DFT (LDA) predicts that defect zinc blende Si3P4 has a heat of formation of -0.14 eV per atom.

r2SCAN+SOC gives In2TaTi3 in P-3m1, #164 a heat of formation of -0.20 eV per atom.

r2SCAN-L predicts that MgScAu2 in Fm-3m has a heat of formation of -0.70 eV per atom.

hybrid DFT (HSE06) predicts that In3BSbAs3 in R3m has a heat of formation of -0.07 eV per atom.